First-principles data

substitutional N at the O site in an amorphous Al₂O₃ stack between Mo(110) electrodes with 6.2 extra O/nm², 1.0 Å from the electrode's outer plane at interface 1, at a site bonded to 1 Al + 3 Mo, 8.9×10¹³ per cm² by r2SCAN (remark: one site in one model; the defect moves or rebonds away from this site) -> defect-induced gain in Bader electrons of the electrode -0.17, nearest-neighbour distance of the N atom (N–Al) 1.85 angstrom, Bader charge of the N atom -1.62 e
the aqueous cleavage of the Ge-Te bond of GeH2(OH)-TeGeH3 (a cluster model of GeTe) by water, 3 further explicit waters, in pure water, direct path with no adduct by B3LYP-D4/C-PCM (remark: this method missed its lab check) -> ΔG at 25 °C from the lower to the upper of the two points defining the ωB97M-V barrier 77.5 kJ mol⁻¹
gaseous SeEtF⁻, doublet, anion of: ethylfluoroselenium by ωB97X-D3(BJ) -> distance from the selenium centre to a ligand carbon atom 1.943 angstrom, d(Se–F) 2.322 angstrom, C–Se–F interatomic angle 81 degrees
RuSi in Pm3̄m, in tension along [100], other stresses relaxed by r2SCAN (remark: not checked against measurements; in r2SCAN an instability sets in before the peak) -> engineering strain corresponding to the ideal tensile strength 10.9 %
gas-phase reaction TaF5 + SiH4 → TaHF4 + SiH3F by ωB97M-V//PBE0-D3(BJ) in PySCF (remark: not checked against measurements) -> enthalpy of activation at 298 K (one step, relative to separated reactants) 69.1 kJ mol⁻¹
Zn interstitial in a-MgAl₂O₄, charge +1, Fermi level at mid-gap, mean over cells' lowest sites by HSE06 on r²SCAN geometries (remark: not checked against measurements; a learned potential made the glass) -> solution energy with a gas-phase Zn atom as reference 0.23 eV
an isolated pair of neutral Nb and Pt atoms, lowest electronic state found, classical scattering by the repulsive part of the potential, by centre-of-mass energy by scalar-relativistic MP2 (remark: not checked against measurements; far from CCSD(T), as second order isn't enough) -> transport cross section at 100 eV 4.91 Å², transport cross section at 300 eV 3.33 Å², transport cross section at 1000 eV 1.98 Å²
C on Se's site in free-standing monolayer 1T-HfSe2 by HSE06 (remark: depends on the cell's size; such values missed their lab check) -> ε(2-/0) − E_v 0.56 eV, E_c − ε(2-/0) 0.80 eV, vacuum-aligned ε(0/-2) -5.58 eV
amorphous InGaZnO_x (In/Ga/Zn molar ratio 2/1/1), O atom (bonded to 2 In and 1 Zn at 1.84 to 2.16 Å), defect-free, quenched sample 6 by r2SCAN (remark: such values missed their lab check; a learned potential made the glass) -> electric quadrupole coupling constant C_Q of the O-17 nucleus 5.07 MHz, EFG asymmetry parameter η 0.18
perovskite CaZrO3, (110) film at +2% biaxial strain, space group Pnma by DD-PBE0 on r²SCAN+rVV10 geometries (remark: not checked against measurements) -> calculated band gap 6.12 eV
rock-salt MgO with 2 Be for Mg in 16 formula units, one quasi-random cell, (111) film at -1% biaxial strain, space group P1 by r²SCAN+rVV10 (remark: not checked against measurements) -> relative contribution of O orbitals to the VB edge 0.97, CBM O fraction 0.50, CBM Mg fraction 0.39, CBM Be fraction 0.12
free pair of neutral nickel and zinc atoms, lowest electronic state found, spin-unrestricted by scalar-relativistic ωB97M-V (remark: unlike r2SCAN's) -> 2M_S at R = 0.8 Å 4
bare monoclinic ZrO2(-111), surface O atom (bonded to 3 Zr, and to C of the adsorbate; 0.4 Å below the adsorbate-free surface's top heavy atom) beside intact adsorbed acetic acid, coverage 0.75 per nm² by r²SCAN ΔSCF on r²SCAN+rVV10 geometries (remark: its lab check passed, but had no case like this; at best metastable, as a reacted form is lower) -> O 1s binding energy (referenced to the vacuum level of the adsorbate-free surface, calibrated to one measured line) 536.69 eV, O 1s BE shift from the substrate signal 1.54 eV, initial-state part of BE(O 1s) − BE(substrate O 1s) 0.79 eV, screening component of the substrate-referenced oxygen 1s binding-energy shift 0.75 eV
gas-phase reaction SiH3OCH(CH2N(CH3)2)(CH3) → CH3N(CH3)CH2C(CH3)O + SiH4 by ωB97M(2)//PBE0-D3(BJ) (remark: the same calculation in ωB97M-V missed its lab check on main-group barriers) -> one-step enthalpy of activation, 298 K 255.1 kJ mol⁻¹
the reaction CH3CH(C)NCHCNC(CH2)CH2* + O* → CH3CH(C)NCHCNC(CH)CH2* + OH* on Ni(111) by harmonic transition-state theory on optB88-vdW//rev-vdW-DF2 (remark: the same calculation in rev-vdW-DF2 missed its lab check on barriers) -> log10 of the forward rate constant in site⁻¹ s⁻¹ at 200 °C and unit coverages -4.3, log10 of the forward rate constant in site⁻¹ s⁻¹ at 300 °C and unit coverages -1.3, log10 of the forward rate constant in site⁻¹ s⁻¹ at 400 °C and unit coverages 0.9, log10 of the reverse reaction rate per site in s⁻¹ at unit coverages and 300 °C 4.3
Al₃Sc in Pm3̄m, lithium dopant on a scandium site (Li_Sc), rich limits set by the pure elements or spontaneous vacancies, ignoring other compounds by PBEsol on r²SCAN geometries (remark: not checked against measurements) -> solution energy of Li under Al-rich conditions, relative to bulk Li -0.23 eV, solution energy of Li under Sc-rich conditions, relative to bulk Li 1.66 eV